DFT results

Task: estimate the r²SCAN result for bismuth(III) oxide (Bi2O3) (space group P-421c, No. 114) (+1% equibiaxial strain in (001)).
Answer: strain perpendicular to the (001) plane -0.320 %

Q: What does rVV10 give for C17H15NO4 (space group P1, No. 1) (-1% equibiaxial strain in (001))?
A: The strain perpendicular to the (001) plane is 1.556 %.

Q: What does r²SCAN give for LaCoNb2O7Br (space group P4/mmm, No. 123) (+1.5% equibiaxial strain in (001))?
A: The strain perpendicular to the (001) plane is -1.148 %.

Task: estimate the GGA-PBEsol result for Mn5Fe2Ni7 (space group P4/mmm, No. 123) (+1.2% equibiaxial strain in (001)).
Answer: strain perpendicular to the (001) plane -1.334 %

Task: estimate the r²SCAN result for TiPt2Al (space group P4/mmm) (-1% biaxial strain in the (001) plane).
Answer: strain perpendicular to the (001) plane 1.346 %

Q: What does r²SCAN give for La2Sb (space group I4/mmm, No. 139) (+3.6% equibiaxial strain in (001))?
A: The strain perpendicular to the (001) plane is -2.358 %.

Q: What does GGA-PBEsol give for Fe5CoNi2 (space group I4/mmm) (-1% biaxial strain in the (001) plane)?
A: The strain perpendicular to the (001) plane is 0.932 %.

Q: What does r²SCAN give for CdHg4Se5 (space group I-4, No. 82) (-3% equibiaxial strain in (001))?
A: The strain perpendicular to the (001) plane is 4.422 %.

Q: What does r²SCAN give for CuCdGe2As4 (space group I-4, No. 82) (+1.2% equibiaxial strain in (001))?
A: The strain perpendicular to the (001) plane is -1.595 %.

Task: estimate the r²SCAN result for La5Ag4Cd (space group P4/mmm, No. 123) (+2% equibiaxial strain in (001)).
Answer: strain perpendicular to the (001) plane -2.503 %

Q: What does r²SCAN give for Sr2RhCoSi2 (space group P-4m2) (+3.6% biaxial strain in the (001) plane)?
A: The strain perpendicular to the (001) plane is -4.257 %.

Task: estimate the HSE06 result for Mg2Hg3Te5 (space group I-4m2, No. 119) (+1.6% equibiaxial strain in (001)).
Answer: strain perpendicular to the (001) plane -2.164 %

Q: What does r²SCAN give for FePt2Ni (space group P4/mmm, No. 123) (+1.5% equibiaxial strain in (001))?
A: The strain perpendicular to the (001) plane is -1.738 %.

Q: What does GGA-PBEsol give for Fe6GaTl (space group P4/mmm, No. 123) (-1.5% equibiaxial strain in (001))?
A: The strain perpendicular to the (001) plane is 2.213 %.

Q: What does r²SCAN give for Hf4NbC4 (space group I4/m) (-3% biaxial strain in the (001) plane)?
A: The strain perpendicular to the (001) plane is 2.135 %.

Q: What does GGA-PBEsol give for V5MnFe4 (space group P4/mmm, No. 123) (+3% equibiaxial strain in (001))?
A: The strain perpendicular to the (001) plane is -3.207 %.